Calculated properties

When rhombohedral Cd₇S₆Se (No. 160) is calculated with PBE, the electron effective mass m* is 0.10 m_e. We ran SevenNet-l3i5 (machine-learned potential) on rhombohedral ordered NiGe₀.₂₅Si₀.₇₅ (No. 146) (+1% biaxial strain parallel to (0001), zero out-of-plane strain) and found that its energy difference ΔE with respect to the unstrained lattice is 2.533 meV per atom and its ⟨σ∥⟩ (tension positive) is 3.268 GPa. We ran LDA on hexagonal VInP₂I₂ (No. 187) ((0001) in-plane biaxial strain of +1%) and found that its density of electronic states g(E) within roughly 0.2 eV on either side of the Fermi level is 0.470 states/eV per atom. We ran RPBE on monoclinic PtVSe₄ (No. 12) (-2.4% biaxial strain parallel to (100), zero out-of-plane strain) and found that its density of electronic states g(E) within roughly 0.2 eV on either side of the Fermi level is 0.399 states/eV per atom, its near-EF spin polarization is 58.85 % and its highest spin moment of any atom is 1.349 μ_B.